Computed values

r2SCAN meta-GGA gives Ti6CS2 in #12 a mean Bader charge (Ti) of 0.94 e, a mean Bader charge (C) of -2.10 e and a mean Bader charge (S) of -1.76 e. r2SCAN meta-GGA predicts that Y2ScZr in #38 has a mean Bader charge (Y) of 0.90 e, a mean Bader charge (Sc) of 0.26 e and a mean Bader charge (Zr) of -2.06 e. r2SCAN meta-GGA gives Hf6RhTe2 in P-62m a mean Bader charge (Hf) of 0.97 e, a mean Bader charge (Rh) of -2.39 e and a mean Bader charge (Te) of -1.72 e. r2SCAN meta-GGA predicts that TaPt6In in P4/mmm has a mean Bader charge (Ta) of 1.90 e, a mean Bader charge (Pt) of -0.50 e and a mean Bader charge (In) of 1.08 e. r2SCAN+rVV10 predicts that C16H10Br2F4N2 in #2 has a mean Bader charge (C) of 0.32 e, a mean Bader charge (H) of 0.10 e, a mean Bader charge (N) of -1.35 e, a mean Bader charge (Br) of -0.34 e and a mean Bader charge (F) of -0.68 e. r2SCAN meta-GGA gives TmPdAs in #62 a mean Bader charge (Tm) of 1.67 e, a mean Bader charge (Pd) of -0.55 e and a mean Bader charge (As) of -1.12 e. r2SCAN meta-GGA predicts that Y3Ni3Ga8 in #12 has a mean Bader charge (Y) of 1.63 e, a mean Bader charge (Ni) of -0.71 e and a mean Bader charge (Ga) of -0.35 e. r2SCAN meta-GGA predicts that NbV2W in #225 has a mean Bader charge (Nb) of 0.27 e, a mean Bader charge (V) of 0.51 e and a mean Bader charge (W) of -1.28 e. r2SCAN meta-GGA gives TiPd4Al in C2/m a mean Bader charge (Ti) of 1.56 e, a mean Bader charge (Pd) of -0.87 e and a mean Bader charge (Al) of 1.93 e. r2SCAN meta-GGA predicts that Zr5Ga2Sb2 in #64 has a mean Bader charge (Zr) of 1.27 e, a mean Bader charge (Ga) of -1.57 e and a mean Bader charge (Sb) of -1.60 e. r2SCAN+U gives NaAg2CeCl6 in P21/c a mean Bader charge (Na) of 0.89 e, a mean Bader charge (Ag) of 0.63 e, a mean Bader charge (Ce) of 2.10 e and a mean Bader charge (Cl) of -0.71 e. r2SCAN meta-GGA gives Li6WP4 in P63mc a mean Bader charge (Li) of 0.88 e, a mean Bader charge (W) of 0.95 e and a mean Bader charge (P) of -1.55 e. r2SCAN meta-GGA gives Pd3Ga2 in #139 a mean Bader charge (Pd) of -0.43 e and a mean Bader charge (Ga) of 0.65 e. r2SCAN+rVV10 gives Sr3Ge2P4 in #14 a mean Bader charge (Sr) of 1.45 e, a mean Bader charge (Ge) of 0.52 e and a mean Bader charge (P) of -1.35 e. r2SCAN meta-GGA gives Y3Ni5Al19 in #63 a mean Bader charge (Y) of 1.47 e, a mean Bader charge (Ni) of -3.82 e and a mean Bader charge (Al) of 0.77 e. r2SCAN meta-GGA predicts that La2Ni6Al in #164 has a mean Bader charge (La) of 1.27 e, a mean Bader charge (Ni) of -0.65 e and a mean Bader charge (Al) of 1.38 e. r2SCAN+U gives Na2BiMoF8 in #10 a mean Bader charge (Na) of 0.91 e, a mean Bader charge (Bi) of 2.27 e, a mean Bader charge (Mo) of 2.18 e and a mean Bader charge (F) of -0.79 e. r2SCAN meta-GGA predicts that YbNi4Au in #216 has a mean Bader charge (Yb) of 1.50 e, a mean Bader charge (Ni) of -0.21 e and a mean Bader charge (Au) of -0.68 e. r2SCAN meta-GGA gives Fe2Rh3 in #12 a mean Bader charge (Fe) of 0.56 e and a mean Bader charge (Rh) of -0.37 e. r2SCAN meta-GGA predicts that MnAl2 in Cmmm has a mean Bader charge (Mn) of -0.59 e and a mean Bader charge (Al) of 0.30 e. r2SCAN meta-GGA gives Rh3Sn2Sb2 in #14 a mean Bader charge (Rh) of -0.69 e, a mean Bader charge (Sn) of 0.64 e and a mean Bader charge (Sb) of 0.40 e. r2SCAN meta-GGA gives Fr2TlRhF6 in #225 a mean Bader charge (Fr) of 0.94 e, a mean Bader charge (Tl) of 0.91 e, a mean Bader charge (Rh) of 1.63 e and a mean Bader charge (F) of -0.74 e. r2SCAN+rVV10 predicts that CsCo2Se3 in #63 has a mean Bader charge (Cs) of 0.81 e, a mean Bader charge (Co) of 0.64 e and a mean Bader charge (Se) of -0.70 e. r2SCAN meta-GGA predicts that ScNi2B4 in #71 has a mean Bader charge (Sc) of 1.56 e, a mean Bader charge (Ni) of 0.20 e and a mean Bader charge (B) of -0.49 e.